Simulation summary

Formula, Space group, Case, Theory, Remark, Result
gaseous Ta(CH3)3ClF, -, -, ωB97X-D3(BJ), -, dipole moment 0.55 D
reaction MoCp2Cl2* + Al* → MoCp2Cl* + AlCl* on Mo(110) precovered with 14.3 Al per nm², -, in-plane cell area 1.75 nm², optB88-vdW//rev-vdW-DF2, "the same calculation in rev-vdW-DF2 missed its lab check on clean surfaces' barriers; the barrier may be too high, as the path starts above the reactants' lowest state; a lower path, on which other bonds change too, may exist; it binds differently on the clean surface; the clean surface's cell may differ in width", "energy of the transition state less that on the clean surface, both relative to the gas 2.65 eV"
Ge dangling-bond centre with two Ge and one Si neighbours near the interface of SiO2 and relaxed Si0.25Ge0.75(001), -, "0.5 Å into the Si0.25Ge0.75 from interface 2, total charge 0, reaction: Ge• + H2O → Ge-OH + H", LC-ωPBE + transition-state theory with a kT/h prefactor, "one path at one site in one model; the released atom ends up bonded, not free; an end point may not be fully relaxed; more than one step, with one saddle converged; not checked against measurements", log10 of the zero-point-corrected forward rate per second (at 125 °C) -9.8; log10 of the zero-point-corrected forward rate per second (at 400 °C) -0.3
the reaction Ru(tmm)(CO)3* → Ru(tmm)(CO)2* + CO* on Al-terminated RuAl(100) precovered with 5.0 C2H5 per nm², -, "1.61 nm² cell, tmm: trimethylenemethane", harmonic transition-state theory on rev-vdW-DF2, "this method missed its lab check on clean surfaces' barriers; DFT didn't follow the whole path; may be too fast, as any rise to the separated fragments isn't counted", "log10 of the forward rate constant in s⁻¹ (200 °C) -11.6; log10 of the forward rate constant in s⁻¹ (300 °C) -7.8; log10 of the forward rate constant in s⁻¹ (400 °C) -5.2; log10 of the reaction probability per collision from the gas (300 °C, if the layer doesn't block it) -22.2"
4H-silicon carbide, P63mc, "defect pair of interstitial F and a vanadium-for-Si substitution, 4H polytype, charge -1, spin 1/2, on the hexagonal site of Si, about Cs symmetry, nucleus: Si with 4 C at 1.89 to 1.91 Å, 3.11 Å from the atom with the most spin, mean of 2 alike", PBEsol on HSE06 geometries, a mean over unlike nuclei or directions, net spin on the atom (in its Voronoi cell) 0.007 electrons
the gas-phase protolysis Al(CH3)2Cl + (CH3)3CNH2 → Al((CH3)3CNH)(CH3)Cl + CH4, -, -, r²SCAN-D4//ωB97X-D3(BJ), the same calculation in ωB97M-V missed its lab check on activation energies, "activation enthalpy at 298 K (from separated reactants, singlet path) -7.9 kJ/mol"
reaction SiH3N(CH3)2* → N(CH3)2* + SiH3* on Si-terminated tetragonal MoSi2(112) precovered with 19.4 Mo per nm², -, in-plane cell area 1.24 nm², r²SCAN+rVV10//rev-vdW-DF2, "the same calculation in rev-vdW-DF2 missed its lab check on clean surfaces' barriers; the surface itself rearranges; the layer rearranges into a lower form than its reference; an adsorbed state may be short-lived; it may split as it lands; the barrier may be too high, as the path starts above the reactants' lowest state; the layer rearranges into a higher form than its reference, and a lower one may exist", activation barrier from the adsorbed reactant 1.36 eV
gaseous POF2, -, name: difluorooxophosphorus, G0W0@ωB97X-D3(BJ)//ωB97X-D3(BJ), not checked against measurements, "binding energy of occupied level 1 (counted from the highest, with levels of like energy grouped) 11.6 eV; binding energy of occupied level 2 (counted from the highest, with levels of like energy grouped) 13.4 eV; binding energy of occupied level 3 (counted from the highest, with levels of like energy grouped) 13.4 eV; binding energy of occupied level 4 (counted from the highest, with levels of like energy grouped) 14.2 eV; binding energy of occupied level 5 (counted from the highest, with levels of like energy grouped) 15.6 eV; binding energy of occupied level 6 (counted from the highest, with levels of like energy grouped) 16.4 eV"
gas-phase ligand exchange between TaI5 and SiCl4 to form TaClI4 and SiCl3I, -, -, transition-state theory with Eckart tunneling on r²SCAN-D4//ωB97X-D3(BJ), not checked against measurements, "log10 of the rate constant in cm³ molecule⁻¹ s⁻¹ (100 °C, high-pressure limit) -29.9; log10 of the rate constant in cm³ molecule⁻¹ s⁻¹ (200 °C, high-pressure limit) -26.9; log10 of the rate constant in cm³ molecule⁻¹ s⁻¹ (300 °C, high-pressure limit) -24.8; log10 of the rate constant in cm³ molecule⁻¹ s⁻¹ (400 °C, high-pressure limit) -23.4"
gaseous TeCl(NH2), -, name: amidochlorotellurium, binary-encounter-Bethe (BEB) theory on G0W0 levels//ωB97X-D3(BJ), not checked against measurements, total electron-impact ionization cross section at 10 eV 0.454 Å²; total electron-impact ionization cross section at 12 eV 1.20 Å²; total electron-impact ionization cross section at 15 eV 3.04 Å²; total electron-impact ionization cross section at 20 eV 5.77 Å²; total electron-impact ionization cross section at 30 eV 9.22 Å²; total electron-impact ionization cross section at 50 eV 11.5 Å²
adsorbate-free Ta(110), -, "reaction C5H5* + H* → CpH (ligand's removal by adsorbed hydrogen; following CpH → C5H5* + H*), A = 1.23 nm² per surface cell", r²SCAN+rVV10, -, "H-C distance at the transition state (a bond that the reaction forms) 1.46 Å; H-Ta distance at the transition state (a bond that the reaction breaks, shortest of 3) 3.99 Å; H-Ta distance at the transition state (a bond that the reaction breaks, longest of 3) 6.85 Å; C-Ta distance at the transition state (a bond that the reaction breaks, shortest of 9) 2.23 Å; C-Ta distance at the transition state (a bond that the reaction breaks, longest of 9) 2.43 Å; lower bound on the transition state's imaginary frequency 982 cm-1"
magnesium oxide, Fm-3m, "defect pair of a Na-for-Mg substitution and a N-for-O substitution (NaMg–NO), charge -1, spin 1/2, about C4v symmetry, nucleus: Mg with 5 O at 2.05 to 2.11 Å and 1 N at 2.10 Å, 2.1 Å from the atom with the most spin", PBEsol on HSE06 geometries, the isotropic part lacks core polarization, isotropic ²⁵Mg hyperfine coupling a -10.5 MHz; axial ²⁵Mg hyperfine coupling b (A∥ = a + 2b) -2.35 MHz